First-principles data

Pt(111) on top of polar orthorhombic hafnia-type HfO₂(110)
functional: r²SCAN+rVV10
equilibrium interfacial distance d0: 2.12 Å

Sn(100) on top of Sn-terminated CaSnO₃(010)
functional: r²SCAN+rVV10
equilibrium interfacial distance d0: 2.14 Å

Ir(001) on top of MgO(001)
functional: r²SCAN+rVV10
equilibrium interfacial distance d0: 2.42 Å

Ga(010) on TaN(110) (rock salt structure)
functional: r²SCAN+rVV10
equilibrium interfacial distance d0: 2.10 Å

Cr(110) on top of corundum-type Al₂O₃(0001)
functional: r²SCAN+rVV10
equilibrium interfacial distance d0: 2.06 Å

Au(001) on top of corundum-type Al₂O₃(0001)
functional: r²SCAN+rVV10
equilibrium interfacial distance d0: 2.26 Å

Ru(0001) on top of ThO₂(110)
functional: r²SCAN+rVV10
equilibrium interfacial distance d0: 2.50 Å

Ga(010) on Al2O3(0001) (corundum structure)
functional: r²SCAN+rVV10
equilibrium interfacial distance d0: 2.23 Å

Au(111) on top of Hf-terminated SrHfO₃(010)
functional: r²SCAN+rVV10
equilibrium interfacial distance d0: 2.39 Å

Ir(111) on top of CuAlO₂(011̄2)
functional: r²SCAN+rVV10
equilibrium interfacial distance d0: 2.04 Å

Ag(001) on top of Cu₂O(111)
functional: r²SCAN+rVV10
equilibrium interfacial distance d0: 1.61 Å

Au(111) on top of YAlO₃(001)
functional: r²SCAN+rVV10
equilibrium interfacial distance d0: 2.24 Å

Ag(111) on top of SnO₂(101)
functional: r²SCAN+rVV10
equilibrium interfacial distance d0: 1.98 Å

Pb(111) on top of ZrO2-terminated BaZrO₃(001)
functional: r²SCAN+rVV10
equilibrium interfacial distance d0: 2.94 Å

Co(0001) on top of anatase-type TiO₂(001)
functional: r²SCAN+rVV10
equilibrium interfacial distance d0: 1.78 Å

Pd(111) on Ca-ended CaSnO3(010) (orthorhombic perovskite structure)
functional: r²SCAN+rVV10
equilibrium interfacial distance d0: 2.32 Å